Simulation summary

| crystal | case | theory | remark | surface stress along the cell's 7.14 Å edge (positive if tensile) [N/m] | surface stress perpendicular to the cell's 7.14 Å edge (positive if tensile) [N/m] | magnitude of the shear surface stress along the cell's 7.14 Å edge [N/m] |
|---|---|---|---|---|---|---|
| a free-standing (111) film of 2 cation layers cut from polar orthorhombic (Pca21) Hf0.5Zr0.5O2 | polar axis c, Hf and Zr in alternate planes, with 4 H2O taken up on each face and 1 × (H⁺ taken off on the positive face and H⁺ added on the negative face) per 45 Å² cell | r2SCAN+rVV10 | not checked against measurements | 1.04 | 0.81 | 0.14 |